Computed values

At the revTPSS level, the ordered GeS0.5Te0.5 (11-20) surface (R3m) (6.0 Å film) shows a CBM depth below vacuum of 4.21 eV. At the optPBE-vdW level, the (11-20) surface of AuGaS2 (R-3m) (3.6 Å film) shows a CBM depth below vacuum of 4.12 eV. According to PBEsol+D3, the Ba3In2Ge4 (110) surface (C2/m) (8.4 Å film) has a CBM depth below vacuum of 2.74 eV. According to optB86b-vdW, a two-dimensional crystal of ordered Hf0.8Zr0.2S2 (C2/m) (2 layers) has a CBM depth below vacuum of 5.34 eV. According to r²SCAN, the (11-20) surface of Na2LiCoH6 (P-3m1) (7.5 Å film) has a CBM depth below vacuum of 2.72 eV. According to r²SCAN, a thin (11-20)-oriented layer of RbBS2 (about 8 Å thick) has a CBM depth below vacuum of 1.13 eV. According to HISS, the InGa4As2Sb3 (100) surface (I-4m2) (8.5 Å film) has a CBM depth below vacuum of 3.95 eV. According to rev-vdW-DF2, a two-dimensional crystal of rhombohedral CrCl3 (2 layers) has a CBM depth below vacuum of 5.04 eV. According to optB88-vdW, the MgLa2SnO6 (11-20) surface (R-3) (5.7 Å film) has a CBM depth below vacuum of 2.92 eV. According to HSE12s, a two-dimensional crystal of Bi2In2Sb2Te9 (C2/m) (1 layer) has a CBM depth below vacuum of 4.72 eV. At the HISS level, a thin (100)-oriented layer of Al2BP3 (about 7 Å thick (on the ordered crystal's own axes), with Sb for the outermost P) shows a CBM depth below vacuum of 4.57 eV. At the MS1 level, the Y2CF2 (11-20) surface (P-3m1) (10.9 Å film) shows a CBM depth below vacuum of 1.57 eV. According to r²SCAN+D4, a two-dimensional crystal of Al2Te5 (C2/m) (3 layers) has a CBM depth below vacuum of 3.67 eV. At the GGA-PBEsol level, the Ba2OsH6 (111) surface (Fm-3m) (4.6 Å film) shows a CBM depth below vacuum of 0.98 eV. At the r²SCAN+rVV10 level, the SrSnS3 (11-20) surface (R-3) (13.6 Å film) shows a CBM depth below vacuum of 4.38 eV. At the r²SCAN level, the K2PbSeTe (010) surface (P21/m) (9.0 Å film) shows a CBM depth below vacuum of 1.82 eV.